Simulation summary

compound  space group  system  functional  result
LaRh$_3$Ga$_2$  P6/mmm  (11-21) slab  RPA, on RPBE's structures  RPA adsorption energy of OH -1.31 eV; RPA adsorption energy of O -1.27 eV; RPA relative adsorption energy E$_{ad}$(O) − E$_{ad}$(OH) 0.03 eV
PtGeBi  P2/m  (110) slab  RPA, on RPBE's structures  RPA adsorption energy of OH -0.51 eV; RPA adsorption energy of O -0.37 eV; RPA relative adsorption energy E$_{ad}$(O) − E$_{ad}$(OH) 0.14 eV
MgTiPt$_2$  P4/mmm  (001) slab  RPA, on RPBE's structures  RPA adsorption energy of OH -1.55 eV; RPA adsorption energy of O -1.65 eV; RPA relative adsorption energy E$_{ad}$(O) − E$_{ad}$(OH) -0.10 eV
Nb3Ni2Si  Fd-3m  (111) surface  RPA, on RPBE's structures  RPA adsorption energy of OH -2.45 eV
Y$_2$NiRh$_4$B$_4$  Fmmm  (010) slab  RPA, on RPBE's structures  RPA adsorption energy of OH -2.11 eV; RPA adsorption energy of O -2.63 eV; RPA relative adsorption energy E$_{ad}$(O) − E$_{ad}$(OH) -0.52 eV
SbTeSe$_4$  P2/m  (001) slab  RPA, on RPBE's structures  RPA adsorption energy of OH 1.33 eV
schiavinatoite (NbBO$_4$)  -  (101) slab, sites: 1  the study of adsorption in the RPA (on RPBE's orbitals and r²SCAN's structures)  RPA adsorption energy of OH 1.99 eV
B2 NiGa  Pm-3m  (110) slab  RPA, on RPBE's structures  RPA adsorption energy of OH 0.14 eV
Cu3SbSe4  I-42m  (112) surface, sites: 1  RPA, on RPBE's structures  RPA adsorption energy of OH 0.69 eV; RPA adsorption energy of OOH 3.77 eV; E$_{ads}$(OH) − E$_{ads}$(OOH) (RPA) -3.08 eV
TiW$_7$  Im-3m  (110) slab, sites: 1  RPA, on RPBE's structures  RPA adsorption energy of OH -1.75 eV
anti-CdI2-type Ti$_2$O  P-3m1  (01-11) slab  RPA, on RPBE's structures  RPA adsorption energy of OH -2.27 eV
Rh$_3$Zn$_2$Sb  P-3m1  (11-20) slab  RPA, on RPBE's structures  RPA adsorption energy of OH -0.03 eV; RPA adsorption energy of O 0.84 eV; RPA relative adsorption energy E$_{ad}$(O) − E$_{ad}$(OH) 0.86 eV
NiNb4S8  P63/mmc  (0001) surface, sites: 1  RPA, on RPBE's structures  RPA adsorption energy of OH -0.20 eV
Pd$_3$Bi  Pmma  (100) slab  RPA, on RPBE's structures  RPA adsorption energy of OH 0.58 eV; RPA adsorption energy of O 1.57 eV; RPA relative adsorption energy E$_{ad}$(O) − E$_{ad}$(OH) 0.99 eV
Rh$_2$In$_5$  C2/m  (001) slab  RPA, on RPBE's structures  RPA adsorption energy of OH -0.16 eV; RPA adsorption energy of O 0.37 eV; RPA relative adsorption energy E$_{ad}$(O) − E$_{ad}$(OH) 0.53 eV
Ti$_{15}$Mo  P-6m2  (0001) slab, sites: 1  RPA, on RPBE's structures  RPA adsorption energy of OH -2.84 eV